Calculations on BeNi2Si (space group No. 123) with r²SCAN+SOC yield a mean density of states in a window of roughly ±0.2 eV centred on EF of 0.416 states/eV per atom. With PET-OMAD-S (machine-learned potential), we obtain for Ca2Ir4ZnGe3 (space group No. 115) a volume of 17.6 A^3/atom.